Computed values

| formula | symmetry | theory | result |
|---|---|---|---|
| palladium tin germanide Pd<sub>4</sub>SnGe | Pnma, orthorhombic | DFT-r2SCAN | germanium 4s occupation number per atom 1.4; barycentre of the filled part of the Ge 4s band referenced to the Fermi energy -9.49 eV; germanium 4p occupation number per atom 2.7; barycentre of the filled part of the Ge 4p band referenced to the Fermi energy -4.34 eV |
| ZrV<sub>6</sub>Sn<sub>4</sub> intermetallic | R-3m, rhombohedral | DFT-r2SCAN | tin 5p occupation number per atom 3.1; barycentre of the filled part of the Sn 5p band referenced to the Fermi energy -3.37 eV |
| Ba2 Co1 Cu2 La1 O7 | Pmmm, orthorhombic | r²SCAN+U | barium 5p occupation number per atom 5.9; mean energy of the filled barium 5p states measured from the valence band edge -10.89 eV; lanthanum 5d occupation number per atom 1.2; mean energy of the filled lanthanum 5d states measured from the valence band edge -2.90 eV; lanthanum 4f occupation number per atom 0.3; mean energy of the filled lanthanum 4f states measured from the valence band edge -1.66 eV |
| strontium magnesium platinum antimonide Sr<sub>2</sub>MgPt<sub>3</sub>Sb<sub>4</sub> | P-4m2, tetragonal | DFT-r2SCAN | platinum 5d occupation number per atom 9.2; barycentre of the filled part of the Pt 5d band referenced to the Fermi energy -3.55 eV; antimony 5s occupation number per atom 1.7; barycentre of the filled part of the Sb 5s band referenced to the Fermi energy -9.90 eV; antimony 5p occupation number per atom 3.9; barycentre of the filled part of the Sb 5p band referenced to the Fermi energy -3.62 eV |
| cerium rhodium lead hydride CeRhPbH<sub>2</sub> | P6<sub>3</sub>/mmc, hexagonal | DFT-r2SCAN | lead 6s occupation number per atom 1.5; barycentre of the filled part of the Pb 6s band referenced to the Fermi energy -9.10 eV; lead 6p occupation number per atom 2.5; barycentre of the filled part of the Pb 6p band referenced to the Fermi energy -2.58 eV; hydrogen 1s occupation number per atom 1.1; barycentre of the filled part of the H 1s band referenced to the Fermi energy -5.20 eV |
| yttrium cobalt selenide Y<sub>2</sub>CoSe | Cmcm, orthorhombic | DFT-r2SCAN | yttrium 4d occupation number per atom 2.1; barycentre of the filled part of the Y 4d band referenced to the Fermi energy -2.57 eV; cobalt 3d occupation number per atom 7.8; barycentre of the filled part of the Co 3d band referenced to the Fermi energy -2.25 eV; selenium 4p occupation number per atom 4.6; barycentre of the filled part of the Se 4p band referenced to the Fermi energy -4.99 eV |
| Heusler Fe<sub>2</sub>CrGa | - | DFT-r2SCAN | gallium 4p occupation number per atom 2.8; barycentre of the filled part of the Ga 4p band referenced to the Fermi energy -3.86 eV |
| V<sub>2</sub>Mn<sub>2</sub>Ga intermetallic | I4mm, tetragonal | DFT-r2SCAN | gallium 4p occupation number per atom 2.6; barycentre of the filled part of the Ga 4p band referenced to the Fermi energy -3.40 eV |
| potassium lanthanum uranium selenide K<sub>3</sub>LaU<sub>2</sub>Se<sub>6</sub> | C2/m, monoclinic | r²SCAN+rVV10 | potassium 3p occupation number per atom 6.0; mean energy of the filled potassium 3p states measured from the valence band edge -14.87 eV; lanthanum 5d occupation number per atom 1.8; lanthanum 4f occupation number per atom 0.2; mean energy of the filled lanthanum 4f states measured from the valence band edge -2.63 eV; uranium 6d occupation number per atom 1.9 |
| La2ZnCrO6 | P-1 | r²SCAN+U | chromium 3d occupation number per atom 3.9; mean energy of the filled chromium 3d states measured from the valence band edge -2.92 eV; oxygen 2p occupation number per atom 4.9; mean energy of the filled oxygen 2p states measured from the valence band edge -2.61 eV |
| CaMgGeO<sub>4</sub> olivine | - | DFT-r2SCAN | germanium 4s occupation number per atom 0.5; mean energy of the filled germanium 4s states measured from the valence band edge -5.97 eV; germanium 4p occupation number per atom 1.0; mean energy of the filled germanium 4p states measured from the valence band edge -3.20 eV; oxygen 2p occupation number per atom 5.2; mean energy of the filled oxygen 2p states measured from the valence band edge -1.55 eV |
| La<sub>9</sub>Ga<sub>4</sub> intermetallic | I4/m, tetragonal | DFT-r2SCAN | lanthanum 5d occupation number per atom 2.2; barycentre of the filled part of the La 5d band referenced to the Fermi energy -1.32 eV; lanthanum 4f occupation number per atom 0.1; barycentre of the filled part of the La 4f band referenced to the Fermi energy -0.86 eV; gallium 4s occupation number per atom 1.2; barycentre of the filled part of the Ga 4s band referenced to the Fermi energy -5.86 eV |
| C<sub>14</sub>H<sub>12</sub>CdN<sub>6</sub>O<sub>6</sub> | P2<sub>1</sub>/c, monoclinic | r²SCAN+rVV10 | cadmium 4d occupation number per atom 10; mean energy of the filled cadmium 4d states measured from the valence band edge -6.90 eV; carbon 2p occupation number per atom 2.3; mean energy of the filled carbon 2p states measured from the valence band edge -5.58 eV; oxygen 2p occupation number per atom 4.9; mean energy of the filled oxygen 2p states measured from the valence band edge -3.98 eV |
| Mn3 O24 P6 Te2 Ti1 | R3, rhombohedral | r²SCAN+U | tellurium 5s occupation number per atom 1.6; mean energy of the filled tellurium 5s states measured from the valence band edge -10.39 eV; tellurium 5p occupation number per atom 1.8; mean energy of the filled tellurium 5p states measured from the valence band edge -6.72 eV; oxygen 2p occupation number per atom 5.0; mean energy of the filled oxygen 2p states measured from the valence band edge -4.02 eV |
| lithium plutonium chloride LiPuCl<sub>5</sub> | C2/c, monoclinic | r²SCAN+U | plutonium 6d occupation number per atom 2.2; plutonium 5f occupation number per atom 4.8; mean energy of the filled plutonium 5f states measured from the valence band edge -1.60 eV; chlorine 3p occupation number per atom 5.4; mean energy of the filled chlorine 3p states measured from the valence band edge -1.40 eV |
| iron gallium silicide Fe<sub>2</sub>GaSi | Pm-3m, cubic | DFT-r2SCAN | silicon 3p occupation number per atom 2.8; barycentre of the filled part of the Si 3p band referenced to the Fermi energy -5.03 eV |
| Bi2 Pb5 Se6 Te2 | P-3m1, trigonal | r²SCAN+rVV10 | tellurium 5s occupation number per atom 1.9; mean energy of the filled tellurium 5s states measured from the valence band edge -10.78 eV; tellurium 5p occupation number per atom 4.3; mean energy of the filled tellurium 5p states measured from the valence band edge -2.31 eV; selenium 4p occupation number per atom 4.6; mean energy of the filled selenium 4p states measured from the valence band edge -2.49 eV |
| trigonal PuGa<sub>3</sub> | - | DFT-r2SCAN | gallium 4p occupation number per atom 1.8; barycentre of the filled part of the Ga 4p band referenced to the Fermi energy -2.94 eV |
| Bi1 O2 S1 Y1 | P3m1, trigonal | DFT-r2SCAN | oxygen 2p occupation number per atom 5.0; mean energy of the filled oxygen 2p states measured from the valence band edge -2.98 eV; sulfur 3p occupation number per atom 4.8; mean energy of the filled sulfur 3p states measured from the valence band edge -1.64 eV |
| Sr<sub>4</sub>RhCuZn<sub>2</sub> intermetallic | P-6m2, hexagonal | r²SCAN+rVV10 | rhodium 4d occupation number per atom 9.0; barycentre of the filled part of the Rh 4d band referenced to the Fermi energy -1.92 eV; copper 3d occupation number per atom 9.9; barycentre of the filled part of the Cu 3d band referenced to the Fermi energy -3.16 eV; zinc 3d occupation number per atom 10; barycentre of the filled part of the Zn 3d band referenced to the Fermi energy -7.36 eV |
| L10 VRh | - | DFT-r2SCAN | vanadium 3d occupation number per atom 3.8; barycentre of the filled part of the V 3d band referenced to the Fermi energy -1.91 eV; rhodium 4d occupation number per atom 8.2; barycentre of the filled part of the Rh 4d band referenced to the Fermi energy -3.26 eV |
| nickel copper germanide Ni<sub>4</sub>CuGe | C2/m, monoclinic | DFT-r2SCAN | nickel 3d occupation number per atom 8.9; barycentre of the filled part of the Ni 3d band referenced to the Fermi energy -1.76 eV; copper 3d occupation number per atom 9.7; barycentre of the filled part of the Cu 3d band referenced to the Fermi energy -3.32 eV; germanium 4s occupation number per atom 1.5; barycentre of the filled part of the Ge 4s band referenced to the Fermi energy -10.02 eV |
| strontium uranium neptunium sulfide Sr<sub>2</sub>UNpS<sub>6</sub> | P2<sub>1</sub>/c, monoclinic | r²SCAN+rVV10 | uranium 6d occupation number per atom 2.4; uranium 5f occupation number per atom 2.9; mean energy of the filled uranium 5f states measured from the valence band edge -0.85 eV; neptunium 6d occupation number per atom 2.3; neptunium 5f occupation number per atom 3.9; mean energy of the filled neptunium 5f states measured from the valence band edge -1.34 eV |
| VFeRuIr intermetallic | Pmmm, orthorhombic | DFT-r2SCAN | iridium 5d occupation number per atom 8.0; barycentre of the filled part of the Ir 5d band referenced to the Fermi energy -3.63 eV |
| Cl2 Cs6 F1 I3 | C2/m, monoclinic | r²SCAN+rVV10 | fluorine 2p occupation number per atom 5.9; mean energy of the filled fluorine 2p states measured from the valence band edge -1.79 eV |
| titanium manganese carbide TiMnC | P-62m, hexagonal | DFT-r2SCAN | titanium 3d occupation number per atom 2.9; barycentre of the filled part of the Ti 3d band referenced to the Fermi energy -2.65 eV; manganese 3d occupation number per atom 5.9; barycentre of the filled part of the Mn 3d band referenced to the Fermi energy -1.85 eV; carbon 2p occupation number per atom 3.4; barycentre of the filled part of the C 2p band referenced to the Fermi energy -4.28 eV |
| ScMnRhPd intermetallic | F-43m, cubic | DFT-r2SCAN | palladium 4d occupation number per atom 9.3; barycentre of the filled part of the Pd 4d band referenced to the Fermi energy -3.88 eV |
| zirconium cobalt arsenide ZrCoAs | Pnma, orthorhombic | DFT-r2SCAN | arsenic 4p occupation number per atom 3.7; barycentre of the filled part of the As 4p band referenced to the Fermi energy -4.96 eV |
| LaRuAl<sub>4</sub> intermetallic | Pmma, orthorhombic | DFT-r2SCAN | aluminum 3p occupation number per atom 2.1; barycentre of the filled part of the Al 3p band referenced to the Fermi energy -3.13 eV |
| As2 La6 P3 S1 | C2/m, monoclinic | r²SCAN+rVV10 | lanthanum 5d occupation number per atom 1.9; lanthanum 4f occupation number per atom 0.2; barycentre of the filled part of the La 4f band referenced to the Fermi energy -2.01 eV; arsenic 4s occupation number per atom 1.5; barycentre of the filled part of the As 4s band referenced to the Fermi energy -10.14 eV; arsenic 4p occupation number per atom 3.8 |
| WRu<sub>3</sub> intermetallic | Pmm2, orthorhombic | DFT-r2SCAN | tungsten 5d occupation number per atom 4.8; barycentre of the filled part of the W 5d band referenced to the Fermi energy -2.96 eV; ruthenium 4d occupation number per atom 7.2; barycentre of the filled part of the Ru 4d band referenced to the Fermi energy -2.93 eV |
| potassium cerium plutonium sulfide K<sub>4</sub>CePu<sub>3</sub>S<sub>8</sub> | R-3m, rhombohedral | r²SCAN+rVV10 | potassium 3p occupation number per atom 6.0; mean energy of the filled potassium 3p states measured from the valence band edge -14.53 eV; cerium 5d occupation number per atom 1.7; cerium 4f occupation number per atom 1.2; mean energy of the filled cerium 4f states measured from the valence band edge -0.31 eV; plutonium 6d occupation number per atom 2.0 |